| formula | space group | system | functional | computed bandgap [eV] |
|---|---|---|---|---|
| RbCaBr2I | Pmma | -2.4% uniaxial strain along [001] | HSE06@PBE | 4.50 |
| TaRuCo2 intermetallic | P4/mmm | - | SCAN | 0.00 |
| lutetium gallium oxide LuGaO3 | C2/m | - | HSE06@PBE | 4.77 |
| Na3H6PO7 | R3 | - | DFT (r2SCAN) | 5.21 |
| ordered Sb2S1.5Te1.5 | - | 2D sheet, +0.5% biaxial strain in its plane | DFT-PBE | 0.88 |
| InGaAl2P4 | Pmm2 | - | GW (G0W0@PBE) | 2.14 |
| ZrHfGeN | R3m | +1.5% uniaxial strain along [0001] | DFT (LDA) | 0.00 |
| NaGdSSe | R3m | -1.5% biaxial strain in the (0001) plane | DFT-PBEsol | 1.43 |